Crystal	Symmetry	Method	Bulk modulus [GPa]
Hf3Zr2N5	C2/m, monoclinic	SevenNet-0 (machine-learned potential)	273